Computed values

| Formula | Space group | Functional | Remark | Result |
|---|---|---|---|---|
| In<sub>6</sub>AlGaAs<sub>2</sub>Sb<sub>6</sub> | #8 | PET-MAD-S 1.6 (machine-learned potential) | - | Hill-averaged shear modulus G<sub>H</sub> 22.39 GPa; Young's modulus (Voigt–Reuss–Hill average) 57.89 GPa; highest zone-center phonon frequency of the computed cell 306.0 1/cm; energy of mixing ΔE<sub>mix</sub> (reference states: In<sub>3</sub>GaAsSb<sub>3</sub> and In<sub>3</sub>AlAsSb<sub>3</sub>, both in space group R3m) 0.866 meV atom⁻¹; Hill-averaged Poisson ratio 0.293; calculated Vickers hardness (empirical relation) 3.381 GPa |
| Cu<sub>3</sub>AlIn<sub>2</sub>Se<sub>6</sub> | #5 | rVV10 | - | Hill-averaged shear modulus G<sub>H</sub> 14.20 GPa; Young's modulus (Voigt–Reuss–Hill average) 36.83 GPa; highest zone-center phonon frequency of the computed cell 337.8 1/cm; energy of mixing ΔE<sub>mix</sub> (reference states: CuAlSe<sub>2</sub> and CuInSe<sub>2</sub>, both in space group P-4m2) -8.348 meV atom⁻¹; Hill-averaged Poisson ratio 0.297 |
| HgZn2SSe2 | Imm2 | Stillinger-Weber (force field) | - | Hill-averaged shear modulus G<sub>H</sub> 26.45 GPa; Young's modulus (Voigt–Reuss–Hill average) 70.09 GPa; Hill-averaged Poisson ratio 0.325; longitudinal acoustic velocity (polycrystalline average) 4.081 km/s; speed of sound (shear waves, polycrystal) 2.077 km/s; Debye temperature from elastic constants 241.8 K |
| MnFe<sub>2</sub>CoNi<sub>6</sub> | #11 | PET-OMat-S (machine-learned potential) | - | Hill-averaged shear modulus G<sub>H</sub> 85.11 GPa; Young's modulus (Voigt–Reuss–Hill average) 219.7 GPa; highest zone-center phonon frequency of the computed cell 286.2 1/cm; energy of mixing ΔE<sub>mix</sub> (reference states: MnFe<sub>3</sub>Ni<sub>6</sub> and MnCo<sub>3</sub>Ni<sub>6</sub>, both in space group P21/m) -13.07 meV atom⁻¹; Hill-averaged Poisson ratio 0.291; longitudinal acoustic velocity (polycrystalline average) 5.806 km/s |
| VPd<sub>2</sub>Au | #160 | MACE-MPA-0 (machine-learned potential) | - | Hill-averaged shear modulus G<sub>H</sub> 35.72 GPa; Young's modulus (Voigt–Reuss–Hill average) 99.07 GPa; second-order elastic constant C<sub>11</sub> 203.6 GPa; second-order elastic constant C<sub>12</sub> 132.4 GPa; second-order elastic constant C<sub>13</sub> 101.4 GPa; second-order elastic constant C<sub>33</sub> 234.9 GPa |
| Sc<sub>4</sub>MoAl<sub>3</sub> | #139 | DFT-PBEsol | - | Hill-averaged shear modulus G<sub>H</sub> 53.61 GPa; Young's modulus (Voigt–Reuss–Hill average) 135.0 GPa; second-order elastic constant C<sub>11</sub> 190.7 GPa; second-order elastic constant C<sub>12</sub> 14.96 GPa; second-order elastic constant C<sub>13</sub> 74.24 GPa; second-order elastic constant C<sub>33</sub> 132.6 GPa |
| CoAgAl<sub>2</sub> | #164 | PET-OMat-S (machine-learned potential) | - | Hill-averaged shear modulus G<sub>H</sub> 53.83 GPa; Young's modulus (Voigt–Reuss–Hill average) 137.5 GPa; second-order elastic constant C<sub>11</sub> 164.3 GPa; second-order elastic constant C<sub>12</sub> 70.49 GPa; second-order elastic constant C<sub>13</sub> 64.18 GPa; second-order elastic constant C<sub>33</sub> 203.3 GPa |
| H<sub>3</sub>CdSI<sub>3</sub> | #1 | PET-OMAD-S+D3(BJ) (machine-learned potential) | - | Hill-averaged shear modulus G<sub>H</sub> 5.55 GPa; Young's modulus (Voigt–Reuss–Hill average) 14.50 GPa; Hill-averaged Poisson ratio 0.306 |
| ScAgGa | P63/mmc | PET-MAD-S 1.6 (machine-learned potential) | - | Hill-averaged shear modulus G<sub>H</sub> 46.60 GPa; Young's modulus (Voigt–Reuss–Hill average) 118.9 GPa; second-order elastic constant C<sub>11</sub> 188.8 GPa; second-order elastic constant C<sub>12</sub> 74.05 GPa; second-order elastic constant C<sub>13</sub> 50.01 GPa; second-order elastic constant C<sub>33</sub> 108.0 GPa |
| FeAu<sub>4</sub> | #139 | PET-OMat-S (machine-learned potential) | - | Hill-averaged shear modulus G<sub>H</sub> 19.66 GPa; Young's modulus (Voigt–Reuss–Hill average) 56.22 GPa; second-order elastic constant C<sub>11</sub> 162.1 GPa; second-order elastic constant C<sub>12</sub> 114.8 GPa; second-order elastic constant C<sub>13</sub> 125.7 GPa; second-order elastic constant C<sub>33</sub> 146.3 GPa |
| Cd<sub>4</sub>SeTe<sub>2</sub>S | #6 | DFT-PBEsol | - | Hill-averaged shear modulus G<sub>H</sub> 13.95 GPa; Young's modulus (Voigt–Reuss–Hill average) 38.09 GPa; highest zone-center phonon frequency of the computed cell 252.4 1/cm; energy of mixing ΔE<sub>mix</sub> (reference states: Cd<sub>4</sub>SeTe<sub>3</sub> and Cd<sub>4</sub>SeS<sub>3</sub>, both in space group Amm2) 24.63 meV atom⁻¹; Hill-averaged Poisson ratio 0.365; longitudinal acoustic velocity (polycrystalline average) 3.426 km/s |
| tetragonal Ag2 Be1 Se4 Sn1 | I-42m | PET-OMAD-S (machine-learned potential) | - | Hill-averaged shear modulus G<sub>H</sub> 17.45 GPa; Young's modulus (Voigt–Reuss–Hill average) 47.52 GPa; second-order elastic constant C<sub>11</sub> 66.27 GPa; second-order elastic constant C<sub>12</sub> 49.57 GPa; second-order elastic constant C<sub>13</sub> 51.06 GPa; second-order elastic constant C<sub>33</sub> 83.35 GPa |
| VMo | #129 | MACE-MPA-0 (machine-learned potential) | - | Hill-averaged shear modulus G<sub>H</sub> 70.31 GPa; Young's modulus (Voigt–Reuss–Hill average) 193.3 GPa; second-order elastic constant C<sub>11</sub> 436.2 GPa; second-order elastic constant C<sub>12</sub> 161.7 GPa; second-order elastic constant C<sub>13</sub> 170.7 GPa; second-order elastic constant C<sub>33</sub> 438.4 GPa |
| Ba2Mn2AlIn5 | I4/mmm | PET-OMat-S (machine-learned potential) | not the ground state | Hill-averaged shear modulus G<sub>H</sub> 32.50 GPa; Young's modulus (Voigt–Reuss–Hill average) 79.95 GPa; highest zone-center phonon frequency of the computed cell 357.3 1/cm; energy of mixing ΔE<sub>mix</sub> (reference states: BaMnAl<sub>3</sub> and BaMnIn<sub>3</sub>, both in space group Pm-3m) 13.56 meV atom⁻¹; Hill-averaged Poisson ratio 0.230; longitudinal acoustic velocity (polycrystalline average) 3.858 km/s |
| Pb<sub>4</sub>SnS<sub>5</sub> | #12 | PET-OMAD-S (machine-learned potential) | - | Hill-averaged shear modulus G<sub>H</sub> 25.49 GPa; Young's modulus (Voigt–Reuss–Hill average) 65.97 GPa; Hill-averaged Poisson ratio 0.294; longitudinal acoustic velocity (polycrystalline average) 3.466 km/s; speed of sound (shear waves, polycrystal) 1.872 km/s; Debye temperature from elastic constants 211.9 K |
| La<sub>5</sub>FeAg<sub>2</sub> | #55 | PET-OMat-S (machine-learned potential) | - | Hill-averaged shear modulus G<sub>H</sub> 10.68 GPa; Young's modulus (Voigt–Reuss–Hill average) 29.09 GPa; Hill-averaged Poisson ratio 0.361; longitudinal acoustic velocity (polycrystalline average) 2.721 km/s; speed of sound (shear waves, polycrystal) 1.268 km/s; Debye temperature from elastic constants 136.6 K |
| Cu<sub>2</sub>Ga<sub>6</sub>AsP<sub>3</sub>Te<sub>4</sub> | #42 | PET-MAD-S 1.6+D3(BJ) (machine-learned potential) | - | Hill-averaged shear modulus G<sub>H</sub> 35.52 GPa; Young's modulus (Voigt–Reuss–Hill average) 89.92 GPa; highest zone-center phonon frequency of the computed cell 347.4 1/cm; energy of mixing ΔE<sub>mix</sub> (reference states: CuGa<sub>3</sub>As<sub>2</sub>Te<sub>2</sub> and CuGa<sub>3</sub>P<sub>2</sub>Te<sub>2</sub>, both in space group P-4m2) 1.530 meV atom⁻¹; Hill-averaged Poisson ratio 0.266; longitudinal acoustic velocity (polycrystalline average) 4.543 km/s |
| Rb<sub>2</sub>CdSnTe<sub>4</sub> | #121 | PET-OMAD-S (machine-learned potential) | - | Hill-averaged shear modulus G<sub>H</sub> 9.87 GPa; Young's modulus (Voigt–Reuss–Hill average) 24.43 GPa; second-order elastic constant C<sub>11</sub> 28.16 GPa; second-order elastic constant C<sub>12</sub> 7.94 GPa; second-order elastic constant C<sub>13</sub> 7.09 GPa; second-order elastic constant C<sub>33</sub> 40.83 GPa |
| Fe2PtCoNi5 | Cm | MACE-MPA-0 (machine-learned potential) | - | Hill-averaged shear modulus G<sub>H</sub> 95.39 GPa; Young's modulus (Voigt–Reuss–Hill average) 247.8 GPa; highest zone-center phonon frequency of the computed cell 236.6 1/cm; energy of mixing ΔE<sub>mix</sub> (reference states: Fe<sub>2</sub>PtNi<sub>6</sub> and Fe<sub>2</sub>PtCo<sub>6</sub>, both in space group C2/m) 1.348 meV atom⁻¹; Hill-averaged Poisson ratio 0.299; longitudinal acoustic velocity (polycrystalline average) 5.681 km/s |
| TaAu<sub>5</sub> | #38 | PET-OMAD-S (machine-learned potential) | - | Hill-averaged shear modulus G<sub>H</sub> 38.04 GPa; Young's modulus (Voigt–Reuss–Hill average) 106.6 GPa; Hill-averaged Poisson ratio 0.401; longitudinal acoustic velocity (polycrystalline average) 3.477 km/s; speed of sound (shear waves, polycrystal) 1.413 km/s; Debye temperature from elastic constants 185.5 K |
| Cd<sub>6</sub>ZnSe<sub>3</sub>Te<sub>4</sub> | #8 | PET-OMat-S (machine-learned potential) | - | Hill-averaged shear modulus G<sub>H</sub> 15.42 GPa; Young's modulus (Voigt–Reuss–Hill average) 40.92 GPa; Hill-averaged Poisson ratio 0.327 |
| ZnIn<sub>2</sub>S<sub>4</sub> | #111 | PET-OMat-S (machine-learned potential) | - | Hill-averaged shear modulus G<sub>H</sub> 21.95 GPa; Young's modulus (Voigt–Reuss–Hill average) 55.82 GPa; second-order elastic constant C<sub>11</sub> 59.99 GPa; second-order elastic constant C<sub>12</sub> 31.81 GPa; second-order elastic constant C<sub>13</sub> 32.39 GPa; second-order elastic constant C<sub>33</sub> 53.81 GPa |
| ZrAgAl | #189 | PET-OMAD-S (machine-learned potential) | - | Hill-averaged shear modulus G<sub>H</sub> 52.14 GPa; Young's modulus (Voigt–Reuss–Hill average) 136.3 GPa; second-order elastic constant C<sub>11</sub> 178.3 GPa; second-order elastic constant C<sub>12</sub> 72.58 GPa; second-order elastic constant C<sub>13</sub> 100.6 GPa; second-order elastic constant C<sub>33</sub> 155.4 GPa |
| RbTlIn2I2Cl2 | P2/m | DFT-HSE06 | - | Hill-averaged shear modulus G<sub>H</sub> 5.64 GPa; Young's modulus (Voigt–Reuss–Hill average) 14.94 GPa; highest zone-center phonon frequency of the computed cell 96.74 1/cm; Hill-averaged Poisson ratio 0.325; longitudinal acoustic velocity (polycrystalline average) 2.269 km/s; speed of sound (shear waves, polycrystal) 1.156 km/s |
| NiPd<sub>7</sub>Al<sub>8</sub> | #146 | MACE-MPA-0 (machine-learned potential) | - | Hill-averaged shear modulus G<sub>H</sub> 65.26 GPa; Young's modulus (Voigt–Reuss–Hill average) 169.5 GPa; highest zone-center phonon frequency of the computed cell 319.3 1/cm; energy of mixing ΔE<sub>mix</sub> (reference states: PdAl and NiAl, both in space group P213) 8.330 meV atom⁻¹; Hill-averaged Poisson ratio 0.299; longitudinal acoustic velocity (polycrystalline average) 5.554 km/s |
| Ta3Nb3Pt2 | R32 | PET-OMAD-S (machine-learned potential) | - | Hill-averaged shear modulus G<sub>H</sub> 86.58 GPa; Young's modulus (Voigt–Reuss–Hill average) 228.6 GPa; second-order elastic constant C<sub>11</sub> 320.6 GPa; second-order elastic constant C<sub>12</sub> 146.9 GPa; second-order elastic constant C<sub>13</sub> 167.2 GPa; second-order elastic constant C<sub>33</sub> 301.4 GPa |
| Pd<sub>7</sub>SnGe<sub>2</sub> | #139 | PET-MAD-S 1.6 (machine-learned potential) | - | Hill-averaged shear modulus G<sub>H</sub> 50.98 GPa; Young's modulus (Voigt–Reuss–Hill average) 136.6 GPa; second-order elastic constant C<sub>11</sub> 201.1 GPa; second-order elastic constant C<sub>12</sub> 116.1 GPa; second-order elastic constant C<sub>13</sub> 112.9 GPa; second-order elastic constant C<sub>33</sub> 190.7 GPa |
| Zr<sub>3</sub>Ti<sub>3</sub>Ge<sub>2</sub>P | #189 | PET-OMAD-S (machine-learned potential) | - | Hill-averaged shear modulus G<sub>H</sub> 71.93 GPa; Young's modulus (Voigt–Reuss–Hill average) 181.2 GPa; second-order elastic constant C<sub>11</sub> 215.9 GPa; second-order elastic constant C<sub>12</sub> 79.31 GPa; second-order elastic constant C<sub>13</sub> 89.23 GPa; second-order elastic constant C<sub>33</sub> 183.0 GPa |
| Ni<sub>6</sub>Co<sub>4</sub>CuAl | #44 | EAM (force field) | - | Hill-averaged shear modulus G<sub>H</sub> 62.92 GPa; Young's modulus (Voigt–Reuss–Hill average) 166.3 GPa; highest zone-center phonon frequency of the computed cell 333.4 1/cm; energy of mixing ΔE<sub>mix</sub> (reference states: Ni<sub>6</sub>Cu<sub>5</sub>Al and Ni<sub>6</sub>Co<sub>5</sub>Al, both in space group Immm) 3.165 meV atom⁻¹; Hill-averaged Poisson ratio 0.321; longitudinal acoustic velocity (polycrystalline average) 5.389 km/s |
| Au4Ag3Al | P4/mmm | PET-OMat-S (machine-learned potential) | - | Hill-averaged shear modulus G<sub>H</sub> 21.47 GPa; Young's modulus (Voigt–Reuss–Hill average) 60.47 GPa; second-order elastic constant C<sub>11</sub> 127.5 GPa; second-order elastic constant C<sub>12</sub> 96.11 GPa; second-order elastic constant C<sub>13</sub> 104.8 GPa; second-order elastic constant C<sub>33</sub> 121.1 GPa |
| SrBi<sub>2</sub>HfSO<sub>5</sub> | #1 | MACE-MPA-0 (machine-learned potential) | - | Hill-averaged shear modulus G<sub>H</sub> 20.86 GPa; Young's modulus (Voigt–Reuss–Hill average) 55.11 GPa; highest zone-center phonon frequency of the computed cell 583.5 1/cm; Hill-averaged Poisson ratio 0.321; longitudinal acoustic velocity (polycrystalline average) 3.312 km/s; speed of sound (shear waves, polycrystal) 1.701 km/s |
| Nb4WGe3 | I4/mcm | PET-OMat-S (machine-learned potential) | - | Hill-averaged shear modulus G<sub>H</sub> 94.90 GPa; Young's modulus (Voigt–Reuss–Hill average) 243.2 GPa; second-order elastic constant C<sub>11</sub> 346.3 GPa; second-order elastic constant C<sub>12</sub> 124.0 GPa; second-order elastic constant C<sub>13</sub> 104.8 GPa; second-order elastic constant C<sub>33</sub> 311.8 GPa |